DFT results

At the HSE03 level, tetragonal Zr2MnIr2NiAl2 [P-4m2] shows a calculated band gap of 0.00 eV.
At the HSE level, CaMgZr2O6 [Pmn21] shows a calculated band gap of 5.74 eV.
At the r²SCAN+D3(BJ) level, wurtzite InN (remark: doubtful: the gap is so narrow that the bands may be crossed or inverted) shows a calculated band gap of 0.09 eV. Measurements on InN (P63mc) find a band gap of 0.7 eV (300 K, direct).
At the HSE level, Ca2Hf7O16 [R-3] shows a calculated band gap of 6.02 eV.